Computed values

| Formula | Symmetry | Method | Result |
|---|---|---|---|
| Au7Cu2Pd3 | Fmmm | r2SCAN meta-GGA | electrons per atom (filled shells, Pd 4d) 9.5; band centre from the Fermi level (filled shells, Pd 4d) -2.27 eV; electrons per atom (filled shells, Cu 3d) 9.8; band centre from the Fermi level (filled shells, Cu 3d) -2.14 eV; electrons per atom (filled shells, Au 5d) 9.7; band centre from the Fermi level (filled shells, Au 5d) -4.29 eV |
| RaSrAs6 | Cm | r²SCAN+rVV10 | electrons per atom (filled shells, As 4s) 1.7; band centre from the Fermi level (filled shells, As 4s) -11.29 eV; electrons per atom (filled shells, As 4p) 3.7; band centre from the Fermi level (filled shells, As 4p) -3.50 eV |